DFT results

compound, symmetry, case, method, remark, result
Zr4Al3C6, #194, +3% uniaxial strain along [0001], MS2, -, DOS near EF (about ±0.4 eV) 0.094 states/eV per atom
RuCoNi2Si8, #10, -2% biaxial strain in the (001) plane, LDA, -, DOS near EF (about ±0.4 eV) 0.255 states/eV per atom; half-trace of the in-plane stress tensor (compression negative) -6.460 GPa
Mo3Ru3Al5, Cm, +2.4% biaxial strain in the (001) plane, PBE, -, DOS near EF (about ±0.4 eV) 0.753 states/eV per atom
TaSiC2, #156, -, PBE, -, DOS near EF (about ±0.4 eV) 0.322 states/eV per atom
Tl2Ba2CuO6, #139, -0.5% uniaxial strain along [001], PBEsol, doubtful, DOS near EF (about ±0.4 eV) 0.123 states/eV per atom; uniaxial stress (tension positive) -0.544 GPa
RuIr3O8, #148, -0.8% biaxial strain in the (0001) plane, AM05, doubtful, DOS near EF (about ±0.4 eV) 0.574 states/eV per atom
Sc2TaNbN4, P3m1, -, PBE, -, DOS near EF (about ±0.4 eV) 0.123 states/eV per atom
Ta2Al3C4, #194, -, vdW-DF-cx, -, DOS near EF (about ±0.4 eV) 0.135 states/eV per atom